First-principles data

crystal	symmetry	case	theory	remark	result
lithium indate	Pna2₁, No. 33	at a pressure of 4 GPa	GGA-PBE	-	enthalpy with the P6̄m2 phase taken as zero -17.77 meV/atom
γ-TeO2	P212121	-1.5% biaxial strain in the (001) plane	GGA-PBE	-	longest O bond length in the first coordination shell 2.101 Å; strain perpendicular to the (001) plane 0.897 %
KHfAsCl₂	P6̄m2, No. 187	-	GW (G0W0@PBE)	-	calculated band-gap energy 1.72 eV
HfSnSe₄	P2/m, No. 10	-	PBE+D3(BJ)	-	mass per unit volume 6.731 g/cc; average nearest-neighbor distance ⟨d_NN⟩ 2.689 Å; cell parameter a 6.024 Å; unit-cell edge length b 3.754 Å; unit cell dimension c 6.690 Å; conventional unit cell angle β 91.53 °
In₂Ga₂AlSb₅	R3m, No. 160	+1.5% (0001) biaxial strain	MACE-MPA-0+D3(BJ) (machine-learned potential)	-	V/N 31.7 A^3/atom
LiAg₅Ge₂	Pm, No. 6	-	GGA-PBE	doubtful: it includes the strain energy of another functional's geometry	formation energy from the elements -0.01 eV/atom
NaGe₃	Pm3̄m, No. 221	-	PET-OMAD-S (machine-learned potential)	-	VRH shear modulus G 19.81 GPa; isotropic Young's modulus in the Voigt–Reuss–Hill (VRH) scheme 52.78 GPa; elastic stiffness constant C11 76.07 GPa; elastic stiffness constant C12 40.64 GPa; elastic stiffness constant C44 21.34 GPa; Poisson's ratio (Voigt–Reuss–Hill average) 0.332
In₆P₅Sb	Cm, No. 8	uniaxially strained by -0.5% along [100]	PET-OMAD-S (machine-learned potential)	-	V/N 26.7 A^3/atom
InGaCdO4	R3m	on the lattice of InGaZnO4	GGA-PBE	without LO-TO splitting	maximum zone-center phonon frequency (no LO-TO splitting) 679 cm-1
YLaTa₂O₈	C2, No. 5	-	GGA-PBE	-	V/N 13.3 A^3/atom
Fe₃Co₂Ni	Cmmm, No. 65	-0.75% (010) biaxial strain	GGA-PBE	-	V/N 11.4 A^3/atom
HfSe2	-	sheet, on the lattice of TiSe2	WC	doubtful	work function Φ 5.19 eV